Computed values

nitrogen dangling bond with two Si neighbours and one Ga neighbour plus an added H atom, near the interface of Si3N4 grown on the polar faces of Al0.25Ga0.75N, 1.1 Å on the a-Si3N4 side of interface 1, Al0.25Ga0.75N(0001) metal face
functional: DFT-HSE06
remark: one site in one model; a lower structure may be missing; not checked against measurements
H binding energy (positive if bound) relative to interstitial H 5.7 Å into amorphous Si3N4, Fermi level at mid-gap of Al0.25Ga0.75N: 1.55 eV